short-circuited metal-insulator-metal stack (metal: Pt(111), insulator: wurtzite Al0.67Sc0.33N(0001)), 8 cation planes thick, ordered alloy with zigzag chains of the rarer cation, fcc Pt strained to fit the film, abrupt single-domain model, with Al in place of the metal of the electrode's first plane at its top interface, polarized away from the top interface, at the interface that the polarization points away from; r²SCAN+rVV10 (remark: not checked against measurements; an electrode reconstructed); areal density of N(film)–Al(electrode) contacts 7.2 per nm²; min. contact length (film N to electrode Al) 1.85 Å; avg. contact length, film N to electrode Al 1.87 Å; areal density of Sc(film)–Pt(electrode) contacts 3.6 per nm²; min. contact length (film Sc to electrode Pt) 2.88 Å; avg. contact length, film Sc to electrode Pt 2.88 Å